{"compound": "Cm ScAl3N4(010) [wurtzite (11-20)] on P-3m1 SnSe2(0001)", "method": "r2SCAN+rVV10 with HSE06 band edges", "VBO (film − the substrate) [eV]": -0.52, "CBO (film − the substrate) [eV]": 3.25}
{"compound": "BaZnOS (010)/InN (11-20) interface", "method": "r2SCAN+rVV10 with HSE06 band edges", "VBO (film − the substrate) [eV]": -0.68, "CBO (film − the substrate) [eV]": 2.02}